First-principles data

formula  space group  system  functional  remark  vacuum work function [eV]
SnNbHf2S8  P2/m, #10  ultrathin sheet, 2 layers thick  HSE06+D3(BJ)  doubtful  5.56